Computed values

## trigonal AgAl$_{5}$ (P3m1), copper substituting for silver (Cu$_{Ag}$) (site 2 of 2), 1 in 8
PBEsol results
substitution energy E$_{sub}$: 0.0 eV

## tetragonal MgPd$_{2}$Cu (I4/mmm), platinum substituting for palladium (Pt$_{Pd}$) (site 1 of 2), 1 in 16
PET-MAD-S 1.6 (machine-learned potential) results
substitution energy E$_{sub}$: -0.2 eV

## Mg2VO4 (Fd-3m), Pd substituting for V, 1 in 4
PBEsol results
remark: doubtful
substitution energy E$_{sub}$: 6.3 eV

## HfGe2 (C2/c), Zr substituting for Hf, 1 in 10
r²SCAN+SOC results
remark: doubtful: it includes the strain energy of another functional's geometry
substitution energy E$_{sub}$: -0.5 eV

## monoclinic Ag$_{2}$FeGeSe$_{4}$ (Pm), antimony substituting for germanium (Sb$_{Ge}$), 1 in 4
r²SCAN+rVV10 results
remark: doubtful: it includes the strain energy of another functional's geometry
substitution energy E$_{sub}$: 0.9 eV

## Mg2C3 (C2/m), N substituting for C (5-fold site), 1 in 36
HSE06 results
remark: doubtful: it includes the strain energy of another functional's geometry
substitution energy E$_{sub}$: 0.0 eV

## monoclinic GaAl$_{7}$P$_{3}$As$_{5}$ (Pm), cadmium substituting for aluminum (Cd$_{Al}$) (site 6 of 7), 1 in 14
HSE06 results
remark: doubtful: it includes the strain energy of another functional's geometry
substitution energy E$_{sub}$: 2.1 eV

## cubic perovskite barium tin oxide, cobalt substituting for tin (Co$_{Sn}$), 1 in 8
PBEsol results
substitution energy E$_{sub}$: 4.0 eV